At the RPBE//r2SCAN+rVV10 level, the reaction HF(g) → HF(surface, split or whole) on β-Si3N4(0001) with 6.0 F and 6.0 NH per nm², after adsorbing 1.3 HF per nm² (1.50 nm² cell) (remark: not checked against measurements; a rebuilt layer, which a real surface needn't reach) shows an avg. reaction energy, zero to current coverage of -0.59 eV and a mean ΔE_rxn from 0.7 nm⁻² up to this coverage of -1.16 eV.

According to HSE06//r2SCAN+rVV10, the reaction HCl(g) → HCl(surface, split or whole) on otherwise bare anatase TiO2(101) slab carrying 7.8 adsorbed HCl per nm² (1.16 nm² cell) (remark: not checked against measurements; a rebuilt layer, which a real surface needn't reach) has an avg. reaction energy, zero to current coverage of -0.70 eV and a mean ΔE_rxn from 5.2 nm⁻² up to this coverage of -0.15 eV.

At the RPBE//r2SCAN+rVV10 level, the reaction HBr(g) → HBr(surface, split or whole) on initially adsorbate-free 4H-SiC(11-20) bearing 3.7 adsorbed HBr per nm² (1.07 nm² cell) (remark: r2SCAN+rVV10 missed its lab check on metals) shows an avg. reaction energy, zero to current coverage of -2.81 eV and a mean ΔE_rxn from 0.9 nm⁻² up to this coverage of -2.84 eV.

According to HSE06//r2SCAN+rVV10, the reaction 1/2 O2(g) → O(surface) on Ge(100)-(2×1), with one H on each dimer atom, after adsorbing 1.6 O per nm² (1.28 nm² cell) (remark: r2SCAN+rVV10 missed its lab check on metals; a rebuilt layer, which a real surface needn't reach) has an avg. reaction energy, zero to current coverage of -2.49 eV and a mean ΔE_rxn from 0.8 nm⁻² up to this coverage of -2.55 eV.